Simulation summary

crystal; symmetry; functional; result
Bi2Sr4Te; I-42d, No. 122; optB86b-vdW; "crystallographic density D_x 5.90 g/cc; formation energy with respect to competing phases -26 meV/atom"
Cu4O4V; Immm, No. 71; r2SCAN+U; "crystallographic density D_x 5.82 g/cc; formation energy with respect to competing phases 49 meV/atom"
GeV3OS4; Pm; r2SCAN+rVV10; "crystallographic density D_x 4.11 g/cc; formation energy with respect to competing phases 119 meV/atom; cohesion energy 5.02 eV per atom; D(E_F) 0.12 per eV per atom"
CO6Zr2; R-3m, No. 166; r2SCAN+rVV10; "crystallographic density D_x 3.99 g/cc; formation energy with respect to competing phases 190 meV/atom; cohesion energy 6.89 eV per atom"
aeschynite-type CrDyO6W; -; r2SCAN+U; "crystallographic density D_x 7.99 g/cc; formation energy with respect to competing phases -27 meV/atom"
O3SnW; Cmcm, No. 63; r2SCAN+rVV10; "crystallographic density D_x 7.20 g/cc; formation energy with respect to competing phases 107 meV/atom; cohesion energy 5.88 eV per atom; D(E_F) 0.14 per eV per atom"
AsCuFeI; C2/m, No. 12; r2SCAN+rVV10; "crystallographic density D_x 6.50 g/cc; formation energy with respect to competing phases 95 meV/atom; cohesion energy 3.49 eV per atom; D(E_F) 0.26 per eV per atom"
Be17N3P7S2; P321, No. 150; r2SCAN; "crystallographic density D_x 2.36 g/cc; cohesion energy 4.26 eV per atom"
RhAu3Sb2; P21/m; r2SCAN+rVV10; "crystallographic density D_x 13.05 g/cc; formation energy with respect to competing phases 55 meV/atom; cohesion energy 4.01 eV per atom; D(E_F) 0.26 per eV per atom"
Ag3Sn5Bi2; P-3m1; r2SCAN+rVV10; "crystallographic density D_x 8.57 g/cc; formation energy with respect to competing phases 116 meV/atom; cohesion energy 3.08 eV per atom; D(E_F) 0.47 per eV per atom"
Li7O3; P6_3/mmc, No. 194; r2SCAN; "crystallographic density D_x 1.57 g/cc; formation energy with respect to competing phases 190 meV/atom; cohesion energy 3.55 eV per atom; D(E_F) 0.05 per eV per atom"
Bi2CoCuO6; P-1, No. 2; r2SCAN+U+rVV10; "crystallographic density D_x 8.25 g/cc; formation energy with respect to competing phases 66 meV/atom"
B3Nb5; Cmcm, No. 63; r2SCAN; "crystallographic density D_x 7.89 g/cc; formation energy with respect to competing phases 37 meV/atom; cohesion energy 6.97 eV per atom; D(E_F) 0.41 per eV per atom"
Ca3InP4Ru; Cmc2_1, No. 36; r2SCAN; "crystallographic density D_x 3.91 g/cc; formation energy with respect to competing phases 28 meV/atom; cohesion energy 4.22 eV per atom; D(E_F) 0.10 per eV per atom"
AlBe4Mn; P6_3mc, No. 186; r2SCAN; "crystallographic density D_x 3.42 g/cc; formation energy with respect to competing phases -18 meV/atom; D(E_F) 0.35 per eV per atom"
La2WO5; Cm; r2SCAN; "crystallographic density D_x 7.12 g/cc; formation energy with respect to competing phases 133 meV/atom; cohesion energy 6.85 eV per atom"
O2SZn3; P2_1, No. 4; r2SCAN+rVV10; "crystallographic density D_x 5.20 g/cc; formation energy with respect to competing phases 52 meV/atom; cohesion energy 3.69 eV per atom"
CoCrIrPdPtZn3; Pmma, No. 51; r2SCAN; "crystallographic density D_x 12.45 g/cc; formation energy with respect to competing phases 51 meV/atom; cohesion energy 4.04 eV per atom; D(E_F) 0.30 per eV per atom"
MoO5Zr; Pnma, No. 62; r2SCAN+rVV10; "crystallographic density D_x 3.30 g/cc; formation energy with respect to competing phases 73 meV/atom; cohesion energy 6.50 eV per atom"
AgBHf2O6; P-1, No. 2; r2SCAN; "crystallographic density D_x 8.19 g/cc; formation energy with respect to competing phases 51 meV/atom; cohesion energy 6.79 eV per atom"
Al2BN3; C2; r2SCAN; "crystallographic density D_x 3.06 g/cc; formation energy with respect to competing phases 55 meV/atom; cohesion energy 6.12 eV per atom"
MnP2SZr; I4/mmm, No. 139; r2SCAN+rVV10; "crystallographic density D_x 4.92 g/cc; formation energy with respect to competing phases 182 meV/atom; cohesion energy 4.88 eV per atom; D(E_F) 0.37 per eV per atom"
Nd2PbPd; P2_1/c, No. 14; r2SCAN; "crystallographic density D_x 9.05 g/cc; formation energy with respect to competing phases 40 meV/atom; D(E_F) 0.63 per eV per atom"
CaO5Pd2Sr; P2_12_12, No. 18; r2SCAN; "crystallographic density D_x 5.41 g/cc; cohesion energy 4.64 eV per atom"